First-principles data

With r2SCAN+rVV10, we obtain for Ca3Sb4 [Fdd2, no. 43] a cell volume per atom of 29.6 Å3/atom. With r2SCAN+U, we obtain for NpCoSr2O6 [P21/c, no. 14] a cell volume per atom of 13.6 Å3/atom. With r²SCAN, we obtain for Ag2AcGe2 [I4/mmm, no. 139] a cell volume per atom of 22.0 Å3/atom. With r²SCAN, we obtain for Ca2Rh2Tl3 [C2/m] a cell volume per atom of 23.0 Å3/atom.